Computed values

- tungsten carbide W₄C₃ (space group Cmmm): r2SCAN+SOC average volume per atom 11.2 Å³/atom
- AlBP2 (space group P3m1), -1% uniaxial strain along [11-20]: GGA-PBEsol ΔE vs. the undeformed cell 0.943 meV atom⁻¹, uniaxial stress σ (positive in tension) -1.911 GPa
- MnRu2Sb (space group Fm-3m): r²SCAN volumetric mass density 10.54 g/cc, mean nearest-neighbour distance 2.687 Å, lattice constant a 6.204 Å, mean distance d_avg of the 8 nearest atoms from the Ru site 2.687 Å [expt.: a = 6.201 Å (L21, 298 K)]
- NaAlTe2 (space group P-4m2): r²SCAN reciprocal of the direction-averaged inverse hole effective mass 0.883 m_e
- barium molybdenum oxide BaMoO₄ (space group P2₁/m): r²SCAN (remark: doubtful) reciprocal of the direction-averaged inverse hole effective mass 3.064 m_e
- AlGaAsSb (space group Cc): MACE-MPA-0 (machine-learned potential) compression modulus 56 GPa
- Sr-Ca-Rh-Zn compound SrCaRh₃Zn (space group R3m): r²SCAN average volume per atom 18.4 Å³/atom
- Ga3AlAsSb3 (space group Cm), on the lattice of Ga3AlPSb3: GGA-PBEsol lowest Γ-point phonon frequency excluding acoustic modes (imaginary reported as negative) 42.29 1/cm
- lanthanum platinum nickel nitride La₂PtNiN (space group P4/mmm): HSE elastic tensor component C33 231.9 GPa, elastic tensor component C44 24.47 GPa, ν_VRH 0.334, longitudinal wave speed cL in a polycrystal 4.238 km s⁻¹, vt (polycrystal) 2.117 km s⁻¹, Debye temperature from elastic constants 262.0 K
- W-Mn-Al compound WMnAl (space group I4mm): HISS average DOS within approximately ±0.2 eV of the Fermi level 0.273 states/eV per atom, Fermi-surface average of vF 4.147 10⁵ m/s, GH 140.5 GPa, E_VRH 349.8 GPa, elastic tensor component C11 431.6 GPa, elastic tensor component C12 122.5 GPa
- In2B5P3As4 (space group R3m): GGA-PBEsol volumetric mass density 5.114 g/cc, mean nearest-neighbour distance 2.157 Å, lattice constant a 3.300 Å, lattice constant c 69.86 Å, mean distance d_avg of the 4 nearest atoms from the B site 2.020 Å
- rubidium zinc antimonide RbZnSb (space group P6̄m2): r²SCAN E_f -0.51 eV atom⁻¹